1. P1 Si1 Zn1 in Cm, no. 8, at a temperature of 600 K: r2SCAN+rVV10 median heat-carrier speed in the most thermally conductive direction 2.9 km/s, κ-weighted median phonon lifetime for transport along the most conductive direction 2.8 ps
2. LaPaN2Te in I4mm, at 600 K: r2SCAN median heat-carrier speed in the most thermally conductive direction 1.9 km/s, κ-weighted median phonon lifetime for transport along the most conductive direction 3.3 ps
3. Cs1 Gd1 Mn1 Se3 in Cmcm, no. 63, at a temperature of 300 K: r2SCAN+rVV10 median velocity of phonons carrying heat along the worst-conducting direction 1.0 km/s, κ-weighted median phonon lifetime for transport along the least conductive direction 18 ps
4. Be1 Cr1 S7 Sm3 in P6₃, no. 173, at a temperature of 300 K: r2SCAN median velocity of phonons carrying heat along the worst-conducting direction 1.7 km/s, κ-weighted median phonon lifetime for transport along the least conductive direction 20 ps
5. γ-MnO2 in C2/m, at 300 K: r2SCAN+U median velocity of phonons carrying heat along the worst-conducting direction 3.1 km/s, κ-weighted median phonon lifetime for transport along the least conductive direction 30 ps
6. InS in P63/mmc, at 600 K: r2SCAN+rVV10 median velocity of phonons carrying heat along the worst-conducting direction 1.1 km/s, κ-weighted median phonon lifetime for transport along the least conductive direction 37 ps
7. alpha-sodium aluminum dioxide, at a temperature of 300 K: r2SCAN median velocity of phonons carrying heat along the worst-conducting direction 4.2 km/s, κ-weighted median phonon lifetime for transport along the least conductive direction 7.1 ps
8. brannerite-type MnV2O6 in C2/m, at 600 K: r2SCAN+U median heat-carrier speed in the most thermally conductive direction 3.0 km/s, κ-weighted median phonon lifetime for transport along the most conductive direction 0.36 ps
9. Li2NiO2 in Immm, at 300 K: r2SCAN+U median heat-carrier speed in the most thermally conductive direction 4.6 km/s, κ-weighted median phonon lifetime for transport along the most conductive direction 7.4 ps
10. Cu2 O3 Zn1 in Pmmn, no. 59, at a temperature of 300 K: r2SCAN median heat-carrier speed in the most thermally conductive direction 2.4 km/s, κ-weighted median phonon lifetime for transport along the most conductive direction 4.2 ps
11. disodium dimolybdate (Na₂Mo₂O₇) in Cmce, no. 64, at a temperature of 300 K: r2SCAN median velocity of phonons carrying heat along the worst-conducting direction 1.6 km/s, κ-weighted median phonon lifetime for transport along the least conductive direction 4.8 ps
12. CdCl2-type anhydrous magnesium chloride, at a temperature of 300 K: r2SCAN+rVV10 median heat-carrier speed in the most thermally conductive direction 2.7 km/s, κ-weighted median phonon lifetime for transport along the most conductive direction 4.2 ps